First-principles data

Crystal & Symmetry & Case & Theory & Result \\
\hline
Y2SbSe & P4/mmm & - & DFT (PBEsol) & density of states within about 0.2 eV of the Fermi level 0.355 states/eV per atom; mean Fermi velocity 7.136 10⁵ m/s; shear modulus (Hill average) 42.79 GPa; Young's modulus (Hill average) 107.7 GPa; elastic constant C11 126.2 GPa; elastic constant C12 74.87 GPa \\
BaSrFe$_{2}$C$_{6}$ & Fm$\bar{3}$m & lattice fixed to that of BaSrFe$_{2}$O$_{6}$ & HSE06 hybrid DFT & density of states within about 0.2 eV of the Fermi level 0.369 states/eV per atom; spin polarisation near the Fermi level 62.16 %; largest spin moment on one atom 2.213 μB \\
Y$_{2}$IrSi & Amm2 & - & HSE06 hybrid DFT & density of states within about 0.2 eV of the Fermi level 0.486 states/eV per atom; mean Fermi velocity 3.843 10⁵ m/s; shear modulus (Hill average) 34.99 GPa; Young's modulus (Hill average) 93.79 GPa; Poisson's ratio (Hill average) 0.340; longitudinal speed of sound in a polycrystal 4.383 km/s \\
CaLaPd$_{2}$As$_{2}$ & P$\bar{3}$m1 & - & DFT-LDA & density of states within about 0.2 eV of the Fermi level 0.313 states/eV per atom \\